Calculated properties

Formula & Space group & System & Theory & Formation energy from the elements [eV/atom] \\
\hline
Bi$_{2}$TaVO$_{8}$ & P2/c, monoclinic & superlattice, 2/2 stacking & HSE & -2.07 \\